Computed values

## α-cristobalite SiO2(101) with a single-silanol surface concentration of 4.9 × 10¹⁴ cm⁻², reaction O-Al(OMe)2* + H2O → O-Al(OH)(OMe)* + MeOH (co-reactant's ligand exchange; following O-H* + Al(OMe)3 → O-Al(OMe)2* + MeOH; the grafted Al is bonded to one O and one OH of the surface), simulation cell of area 1.63 nm²
HSE06-D3(BJ)//r²SCAN+rVV10 with a ωB97M-V cluster correction results
remark: not checked against measurements
pre-reaction adsorption energy (negative = energetically favorable): -0.92 eV
ΔE from infinitely separated reactants to infinitely separated products: 1.11 eV
pre-desorption reaction energy E_rxn (vs. separated reactants): -0.70 eV
desorption energy of the gas-phase product: 1.81 eV

## silicon (100) surface in the 2×1 reconstruction with one bromine atom at each end of every dimer, etch step (*Si)2SiBr2 + HCl(g) → (*Si)SiBr2Cl + *SiH (HCl breaking the Si-Si back bond; once the site has reacted with 1 Br2), in-plane cell area of 1.18 nm²
rev-vdW-DF2//r²SCAN+rVV10 results
remark: not checked against measurements; includes the strain of a crowded layer; one ligand starts as a bridge to another atom
energy of adsorption before reaction (negative = favourable): -0.22 eV
product energy minus the sum of the isolated reactant energies: 0.20 eV
ΔEr for the best of the sites examined (separated reactants to product): -0.55 eV